First-principles data

Crystal & Symmetry & Method & Remark & Result & measured \\
\hline
CuSeO3 & C2/m & r2SCAN+rVV10 shifted to the HSE06 gap & - & refractive index at 589 nm at 33° to the c axis 1.89; index of refraction at 17° to the a-axis for a wavelength of 589 nm 2.15; refractive index along the b axis at 589 nm 2.28 & - \\
LaCoRu & Imma & DFT (r2SCAN) & - & logarithmic derivative of the magnetic moment with respect to volume 0.68; bulk modulus (K) 95.6 GPa & - \\
Sr2SnSe2S2 & P21/m & r2SCAN+rVV10 & - & occupied S 3p band centre relative to the VBM -2.36 eV & - \\
Se (elemental selenium) & P3221 & r2SCAN+rVV10 shifted to the HSE06 gap & - & calculated energy difference ΔE (absorption onset minus band gap) 0.04 eV; photon energy at which the direct absorption coefficient reaches 10 μm⁻¹ 2.39 eV; absorption coefficient at 589 nm from direct transitions 5.3 per μm; ideal PCE at 0.5 μm absorber thickness (direct transitions only) 22.7 % & - \\
Ca2MnCu3As4 & P-4m2 & DFT (r2SCAN) & - & Ca 3d projected DOS at the Fermi level (states/eV per Ca atom) 0.076; Mn 3d projected DOS at the Fermi level (states/eV per Mn atom) 0.057; Cu 3d projected DOS at the Fermi level (states/eV per Cu atom) 0.069; As 4s projected DOS at the Fermi level (states/eV per As atom) 0.020; As 4p projected DOS at the Fermi level (states/eV per As atom) 0.18 & - \\
BaScHO2 & P3221 & DFT (r2SCAN) & - & ΔE_hull 0.0 meV/atom; atomisation energy per atom 5.56 eV/atom; mass per unit volume 4.97 g/cc & - \\
CaV2F12 & P-1 & r2SCAN+rVV10 & - & mean Bader basin volume V_Bader of Ca 11.9 Å^3; mean Bader basin volume V_Bader of V 5.7 Å^3; mean Bader basin volume V_Bader of F 14.6 Å^3 & - \\
Ni2Au2In & P4/mbm & DFT (r2SCAN) & - & ħω_p 3.91 eV; rms Fermi velocity ⟨v_F²⟩^(1/2) 4.56 ×10⁵ m/s; electrical resistivity times electron MFP 16.6 ×10⁻¹⁶ Ω m²; smallest intraband plasma frequency 3.74 eV; Drude plasma energy (maximum over directions) 4.23 eV; resistivity × MFP along the best axis 15.2 ×10⁻¹⁶ Ω m² & - \\
CaSn4Te5 & Immm & r2SCAN+rVV10 & - & incompressibility 46 GPa & - \\
Sc4CoTe & P21/m & DFT (r2SCAN) & - & ρλ figure of merit along the worst transport axis 63.8 ×10⁻¹⁶ Ω m² & - \\
C6H7IO3 & P21 & r2SCAN+rVV10 & - & mean Bader basin volume V_Bader of C 8.2 Å^3; mean Bader basin volume V_Bader of H 4.9 Å^3; mean Bader basin volume V_Bader of O 16.2 Å^3; mean Bader basin volume V_Bader of I 41.1 Å^3 & - \\
CaMgIr2Ga2 & P-3m1 & DFT (r2SCAN) & - & unscreened plasma energy of the conduction electrons 4.52 eV; lowest principal unscreened plasma frequency 2.36 eV; lowest volume plasmon energy Ep 15.13 eV; −ε1/ε2 at 633 nm 0.47; solar absorptivity of the opaque material 41 %; daylight transmission at 10 nm thickness 28 % & - \\
K2NaVCl6 & Fm-3m & hybrid DFT (HSE06) & - & magnitude of the largest V magnetic moment within atomic spheres 1.74 Bohr magnetons & - \\
CaPt5 & P6/mmm & DFT (r2SCAN) & metallic, and in good metals electrons carry most of the heat & electronic thermal conductivity from the Wiedemann–Franz law at 300 K 42 W/m-K; bulk/shear modulus ratio 2.37; longitudinal acoustic velocity 4.33 km s⁻¹; transverse wave speed cT 2.25 km s⁻¹; mean sound speed 2.52 km s⁻¹; TD 285 K; minimum lattice thermal conductivity κ_min 0.71 W/m-K & - \\
Ag3Ga8Al2 & C2/m & DFT (r2SCAN) & - & ρλ figure of merit along the worst transport axis 15.5 ×10⁻¹⁶ Ω m² & - \\
Ba2AlPaO6 & Fm-3m & DFT (r2SCAN) & - & calculated energy band gap 3.57 eV & - \\
Pt3Zn7 & C2/m & DFT (r2SCAN) & - & CIE 1976 lightness 82; CIELAB red-green coordinate a* 5; b* 9; C*ab 10 & - \\
Fe2Co3Zn & Cmmm & DFT (r2SCAN) & - & EFG Vzz (Fe) -1.46 ×10²¹ V/m²; EFG asymmetry (Fe) 0.81; EFG Vzz (Zn) 1.71 ×10²¹ V/m²; EFG asymmetry (Zn) 0.24; abs(CQ) for Zn 5.05 MHz; highest ν_NQR(Zn) 1.50 MHz & - \\
C26H30N8NiS4 & P-1 & r2SCAN+rVV10 & - & 3d orbital population per Ni atom (occupied states) 8.7; occupied Ni 3d band centre relative to the VBM -1.84 eV; 2p orbital population per C atom (occupied states) 2.6; occupied C 2p band centre relative to the VBM -6.37 eV; 2p orbital population per N atom (occupied states) 3.1; occupied N 2p band centre relative to the VBM -5.30 eV & - \\
Sc2Pt3Al & R-3m & DFT (r2SCAN) & - & Pt–Al nearest-neighbor distance 2.54 Å; Sc–Pt nearest-neighbor distance 2.92 Å & - \\
Ca4MgRh & C2/c & DFT (r2SCAN) & - & 4d orbital population per Rh atom (occupied states) 9.0; DOS-weighted average of E − EF over occupied Rh 4d states -1.94 eV & - \\
LiTlUTe3 & Cmcm & r2SCAN+rVV10 & - & absolute value of the spin moment μS at the U site (SOC included) 2.04 Bohr magnetons & - \\
LaNi2BiAs & P4/nmm & DFT (r2SCAN) & - & mean Bader basin volume V_Bader of La 21.9 Å^3; mean Bader basin volume V_Bader of Ni 14.7 Å^3; mean Bader basin volume V_Bader of Bi 26.9 Å^3; mean Bader basin volume V_Bader of As 19.8 Å^3 & - \\
CaIn2O4 & Pnma & r2SCAN with spin–orbit coupling & - & band gap Eg including spin-orbit coupling (r2SCAN) 2.65 eV & band gap = 3.2 eV (powder, approximate, RuO2-loaded photocatalyst) \\
V3WMn4 & Pmmm & DFT (r2SCAN) & - & 44 component of the elastic stiffness tensor in Voigt notation 73.9 GPa; 55 component of the elastic stiffness tensor in Voigt notation 82.7 GPa; 66 component of the elastic stiffness tensor in Voigt notation 87.9 GPa & - \\
Cs2RbAu3Bi2 & R-3m & r2SCAN+rVV10 & - & ΔHf -0.41 eV/atom & - \\
CaRhIrP2 & P3221 & DFT (r2SCAN) & - & G 53.6 GPa; E 143 GPa; Poisson ratio (ν) 0.33; mass per unit volume 7.44 g/cc; bulk modulus (K) 142 GPa; A^U 0.29 & - \\
CrMo2Se2S4 & R3m & r2SCAN+rVV10 shifted to the HSE06 gap & - & calculated energy difference ΔE (absorption onset minus band gap) 0.57 eV; photon energy at which the direct absorption coefficient reaches 10 μm⁻¹ 0.83 eV; absorption coefficient at 589 nm from direct transitions 15 per μm; ideal PCE at 0.5 μm absorber thickness (direct transitions only) 1.5 % & - \\
Sr4Au3In & Pmm2 & DFT (r2SCAN) & - & ⟨q_Bader⟩(Sr) 1.33 e; ⟨q_Bader⟩(Au) -1.42 e; ⟨q_Bader⟩(In) -1.04 e & - \\
Ca2Pd3Ge2 & Pmma & DFT (r2SCAN) & - & mean Bader basin volume V_Bader of Ca 14.6 Å^3; mean Bader basin volume V_Bader of Pd 21.2 Å^3; mean Bader basin volume V_Bader of Ge 25.2 Å^3 & - \\
ScMnRu & Imma & DFT (r2SCAN) & - & G 50.4 GPa; E 134 GPa; Poisson ratio (ν) 0.33; mass per unit volume 6.88 g/cc; bulk modulus (K) 131 GPa; A^U 0.52 & - \\
ZrNiGa5 & P4/mmm & DFT (r2SCAN) & - & ρλ figure of merit along the worst transport axis 19.5 ×10⁻¹⁶ Ω m² & - \\